First-principles data

NaLuCdTe3 (space group R3m); HSE06; atomic volume: 33 A^3/atom